Computed values

LaTaO₄ (P4/nbm); HISS; computed band gap: 6.74 eV
Mg₂GeSiN₄ (I4̄); evGW@r2SCAN; computed band gap: 5.28 eV
TiClI3 (P63mc); HSE06+D3; computed band gap: 2.89 eV
LaInF6 (Fm-3m), -1% biaxial strain in the (001) plane; LDA; computed band gap: 5.98 eV
BaSnO₃ (Cmcm); RS-DDH; computed band gap: 4.31 eV [experiment: BaSnO3 (perovskite, Pm-3m): band gap = 3.0 eV (approximate)]
TlPS₂Se₂ (C2), on the lattice of InPS2Se2; SCAN; computed band gap: 1.11 eV
TiRh (Cmcm), on the lattice of VRh; r2SCAN+SOC; computed band gap: 0.00 eV [experiment: unstrained TiRh (phase not stated): band gap = 0 eV (a metal, no gap)]
ZrNiCuSi2 (I-4m2), +1.2% uniaxial strain along [100]; HISS; computed band gap: 0.00 eV
MgCd₃Zn₂Se₆ (P3m1); DD-r2SCANH; computed band gap: 2.30 eV
GaAl₂P₃ (Imm2), at 4 GPa; HSE06; computed band gap: 2.21 eV
Cu4PtAl5 (P4/mmm); HSE06; computed band gap: 0.00 eV
K₂CaCd₂Te₄ (C2/m); evGW0@PBEsol; computed band gap: 2.27 eV
SbAsN₆ (R3); HSE06; computed band gap: 1.69 eV
Y₂Zr₄Pt₅Rh (I4/mmm); HSE06; computed band gap: 0.00 eV
Y₂Zr₂PbSb (Imma); HSE12s; computed band gap: 0.00 eV
MgHgZn₃Te₅ (R3m); HSEsol; computed band gap: 1.21 eV